We ran rVV10 on InGaS3 (Cmc21) and found that its lowest q = 0 optical phonon frequency ν_opt (minus sign if imaginary) is 39.53 cm⁻¹.